HISS predicts that the •Si≡C3 defect near the SiO2/4H-SiC(11-20) interface (0.8 Å into the 4H-SiC from interface 1, total charge +1, reaction: Si-H + H on an anion → bare Si + H2) (remark: one path at one site in one model; the H2 is bound to the site; the same calculation in HSE06 missed its lab check) has an initial-state total energy relative to the neutral dangling bond plus H2 in the gas phase plus a hole at the 4H-SiC valence-band top of -3.03 eV, a TS energy w.r.t. neutral DB + H2(g) + h⁺ at E_VBM(4H-SiC) of -1.99 eV and a reaction energy of the final state relative to neutral DB plus H2(g) plus a hole at E_VBM of 4H-SiC of -2.13 eV.